Calculated properties

Formula & Space group & Theory & Result \\
\hline
ordered Ba0.5Ca0.5MgIn2 & R-3m & DFT-r2SCAN & ⟨V_Bader⟩(Ba) 32.5 Å³; ⟨V_Bader⟩(Ca) 14.8 Å³; ⟨V_Bader⟩(Mg) 9.5 Å³; ⟨V_Bader⟩(In) 42.5 Å³ \\
KLaSiS4 & P2_1/m & r²SCAN+rVV10 & ⟨V_Bader⟩(K) 21.4 Å³; ⟨V_Bader⟩(La) 20.9 Å³; ⟨V_Bader⟩(Si) 5.4 Å³; ⟨V_Bader⟩(S) 32.3 Å³ \\